DFT results

derived from HSE06, and from the study of doping limits (r2SCAN+rVV10, against HSE06's band edges) predicts that As4Te3S3 (space group #8) has a Fermi energy range ΔEF between the two doping limits of 0.07 eV.
r²SCAN predicts that MnFe3Al4 (space group #139) has a bulk modulus B of 117 GPa.